Within HSE06, the (Zr_Hf + Nb_Hf) complex in monoclinic HfO2 (charge -1, spin 1, about C1 symmetry, nucleus: Hf with 7 O at 2.04 to 2.26 Å, 3.41 Å from the atom with the most spin) (remark: hardly checked against measurements for such a metal; the isotropic part lacks core polarization) is found to have a principal component of A(¹⁷⁷Hf) with the smallest absolute value of 5.40 MHz, a principal component of A(¹⁷⁷Hf) with the second-largest magnitude of 5.75 MHz and a ¹⁷⁷Hf principal hyperfine coupling constant (largest in magnitude) of 5.85 MHz.